Calculated properties

crystal	symmetry	system	method	remark	surface energy [J/m²]
Ga5VTi4(110) surface	P4/mmm, tetragonal	7.7 Å film	r2SCAN	doubtful: the cells may be in different spin or electronic states, so their differences needn't come from the stated change	1.59
CuAg5(010) surface	Cm, monoclinic	5.6 Å film	PBEsol	-	1.23